Computed values

rhombohedral Co<sub>3</sub>CdO<sub>4</sub> [R-3m, no. 166]
functional: HSE06
maximum site-projected spin moment: 2.624 Bohr magnetons